Within PET-OMat-S (machine-learned potential), NbIr3 (Pm-3m) is found to have a bulk elastic modulus of 290 GPa.

Mg2Co3Ni3C2 (P-4m2) was studied in PET-OMat-S (machine-learned potential), where its bulk elastic modulus equals 182 GPa.

Within PET-OMat-S (machine-learned potential), NbNi9In2 (No. 123) is found to have a bulk elastic modulus of 171 GPa.

Within MACE-MPA-0 (machine-learned potential), zinc-blende SiGe is found to have a bulk elastic modulus of 75 GPa.